r²SCAN+rVV10 predicts that the reaction Hf-O + NH3 → Hf-NH2 + H-O of one molecule with one Hf-O bond in amorphous phase of Hf$_2$Si$_2$O$_5$N$_2$ (at one 2.03 Å bond picked as typical, with the attacked Hf bonded to 5 O and 1 N, and the leaving O to 1 Si and 2 Hf at angles of 84° and 131° to the bond, at the transition state) (remark: a learned potential made the glass; other bonds change too; the attacked bond doesn't fully break) has a partial charge of the attacked hafnium from Bader analysis of 2.63 e, a net atomic charge of the leaving O from Bader analysis of -1.44 e, a Bader charge of the molecule-derived N of -1.35 e and a Bader charge on the transferred H atom of 0.62 e.